Computed values

ZrSnO₄ (zirconium tin oxide) [Cmmm, no. 65] was studied in r²SCAN, where its computed band gap equals 2.9 eV.
Within HSE, Sr₃SnO₄ (strontium tin oxide) [Pmn2₁, no. 31] is found to have a computed band gap of 3.2 eV.
Within HSE, BiInO₄ (bismuth indium oxide) [P2/c, no. 13] is found to have a computed band gap of 1.2 eV.
Sr₂GaTaO₆ (strontium gallium tantalum oxide) [I4/m, no. 87] was studied in HSE, where its computed band gap equals 5.7 eV.
La2SiO5 [P21/c] was studied in r²SCAN+rVV10, where its computed band gap equals 5.1 eV. Measurements on it find an optical gap of 4.94 eV (undoped, indirect-allowed Tauc plot, diffuse reflectance).
CaSnAs₂ (calcium tin arsenide) [I4̄2d, no. 122] was studied in HSEsol, where its computed band gap equals 1.3 eV.
YTi₁₅S₃₂ (yttrium titanium sulfide) [R3̄m, no. 166] was studied in r²SCANh, where its computed band gap equals 0.0 eV.
K₂Ca₂Si₂O₇ [P6₃/mmc, no. 194] was studied in HSE, where its computed band gap equals 4.4 eV.
Within r²SCAN, the Sr-In compound SrIn [Cmcm, no. 63] is found to have a computed band gap of 0.0 eV.
Ca₃Fe₁₂Ti₁₆VO₄₈ [R3, no. 146] was studied in r²SCAN+U, where its computed band gap equals 1.1 eV.
Within r²SCAN, Ti₃N (titanium nitride) [R3̄c, no. 167] is found to have a computed band gap of 0.0 eV.
Au₂SnF₈ (gold tin fluoride) [C2/m, no. 12] was studied in HSE, where its computed band gap equals 2.8 eV.
K24Ag7RhF48 [P-1] was studied in HSE, where its computed band gap equals 0.6 eV.
In₅SnSb₃Te [C222₁, no. 20] was studied in r²SCAN+rVV10, where its computed band gap equals 0.1 eV.
Within r²SCAN, the Y-Pd-In compound YPd₂In₂ [P2₁/m, no. 11] is found to have a computed band gap of 0.0 eV.
Within HSE, MoBe₈Si₇As₁₂P₄ [P1, no. 1] is found to have a computed band gap of 1.4 eV.
TlAgZn₂S₄ (thallium silver zinc sulfide) [I4̄2m, no. 121] was studied in r²SCAN, where its computed band gap equals 0.8 eV.
Ga₁₅PN₁₆ [Im3̄m, no. 229] was studied in r²SCANh, where its computed band gap equals 0.0 eV.
the Ta-Re compound TaRe [Cmmm, no. 65] was studied in r²SCAN, where its computed band gap equals 0.0 eV.
Within r²SCANh, Ag3BiTe4 [C2/m] is found to have a computed band gap of 0.0 eV.
Ba₁₆TiSn₇O₃₂ (barium titanium tin oxide) [C2/m, no. 12] was studied in r²SCANh, where its computed band gap equals 4.5 eV.
TlNb₁₂Te₁₆ (thallium niobium telluride) [P3̄, no. 147] was studied in r²SCAN+rVV10, where its computed band gap equals 0.0 eV.
Within HSE, NiAsS3 [C2/m] is found to have a computed band gap of 2.2 eV.
Ba₅PbMo₄O₁₈ (barium lead molybdenum oxide) [C2, no. 5] was studied in HSE, where its computed band gap equals 4.2 eV.
Within HSE06+D3, defect chalcopyrite ZnGa₂S₄ is found to have a computed band gap of 3.7 eV.
Within HSE, GdTa3O9 [C2/c] is found to have a computed band gap of 5.8 eV.
SrMo₂O₅(SeO₃)₂ [P1̄, no. 2] was studied in HSE, where its computed band gap equals 3.7 eV.
Mg₁₅BeGe₈Si₈N₃₂ [P1, no. 1] was studied in r²SCANh, where its computed band gap equals 4.0 eV.
Within r²SCAN+rVV10, TlAgTe [Pnma] is found to have a computed band gap of 0.8 eV.
Tl₂PbZrSe₄ (thallium lead zirconium selenide) [C2/c, no. 15] was studied in HSE06 with spin-orbit coupling, where its computed band gap equals 0.8 eV.
Within r²SCAN, Li₃RhH₄ (lithium rhodium hydride) [Cmcm, no. 63] is found to have a computed band gap of 0.5 eV.
Within HSE, RbPO₃ [Pnma, no. 62] is found to have a computed band gap of 6.6 eV.